Crystal  System  Method  Remark  Result
(101) surface of α-cristobalite SiO2 with a single-silanol density of 4.9 nm⁻²  etch step (*O)3SiF + SF4(g) → (*O)2SiF2 + *OSF3 (SF4 breaking the Si-O back bond), 1.63 nm² slab model  HSE06-D3(BJ)//r2SCAN+rVV10  not checked against measurements  ΔE_rxn (separated reactants → product, best site found) 0.27 eV
hydrogen transfer from cyclo[CCHCHCHCH]* to the Al-terminated D0_23-ZrAl3(110) surface, giving cyclo[CCCHCHCH]* + H*  -  optB88-vdW//rev-vdW-DF2  not checked against measurements  reaction energy with each species adsorbed separately 0.04 eV
amorphous-phase In2O3  reaction In-O + H2S → In-SH + H-O of one molecule with one In-O bond, bond selected as typical, In–O distance 2.15 Å, first shell of 6 O for the attacked In and 3 In for the leaving O, In–O–In angles involving the bond 90°, 119°  r2SCAN+rVV10  this method missed its lab check on reaction energies; a learned potential made the glass; other bonds change too; the search is unsure in glasses with a metal; the molecule falls apart with no barrier  net reaction energy E_rxn (reference: molecule in vacuum and empty glass matrix, negative values favorable) 1.58 eV
otherwise clean Ge(001)-2×1  reaction Cl* + H* → HCl(g) (recombinative desorption) at facing atoms of two dimer rows (Ge-Cl and Ge-H), 2.56 nm² cell  RPBE//r2SCAN+rVV10  not checked against measurements  ΔE_rxn (separated products) 0.99 eV; surface reaction energy excluding product desorption 0.97 eV; desorption energy of the gaseous product 0.03 eV
amorphous-phase GeS2  reaction S-S + CH3OH → S-OCH3 + H-S of one molecule with one S-S bond, at a representative 2.05 Å bond whose attacked S binds 1 S and 1 Ge and whose leaving S binds 1 S and 1 Ge at 101° to the bond  r2SCAN on r2SCAN+rVV10 geometries  the same calculation in r2SCAN+rVV10 missed its lab check on reaction energies; a learned potential made the glass  net reaction energy E_rxn (reference: molecule in vacuum and empty glass matrix, negative values favorable) 1.07 eV
H-terminated AlN(0001)  reaction Ga(C2H5)3(g) + H* → Ga(C2H5)2* + C2H6(g) (exchange with a surface group; the molecule's C atom bonds to the surface group's H atom, and the rest of the molecule stays on the surface) at a surface Al atom, θ_H = 0.75 ML, cell area 1.00 nm²  r2SCAN+rVV10  not checked against measurements; other bonds change too  energy of reaction between isolated reactants and isolated products -2.51 eV; reaction energy to the adsorbed product state, referenced to the separated reactants, before desorption -3.14 eV; desorption energy of the gaseous product 0.64 eV
AlH(CH3)2* ⟶ AlH(CH3)* + CH3* on Al/Ir-terminated IrAl(110) with a PF3 areal density of 2.9 per nm²  lateral cell area: 1.02 nm²  rev-vdW-DF2  this method puts whole depositions too far uphill; a bond is so stretched that an adsorbate may be little more than its pieces  reaction energy with each species adsorbed separately -0.38 eV
splitting of chemisorbed CH2 into adsorbed CH and a hydrogen adatom on Al-terminated NiAl(100)  -  rev-vdW-DF2  not checked against measurements  reaction energy with each species adsorbed separately 0.05 eV